According to DFT (LDA), the (10-10) face of Ti2CoGa3 (P6_3/mmc, No. 194) (8.7 Å film) has a total magnetic moment per atom of 0.07 μB per atom. At the HISS level, the (110) face of Gd3CuO6 (P-1, No. 2) (11.8 Å film) shows a total magnetic moment per atom of 2.10 μB per atom.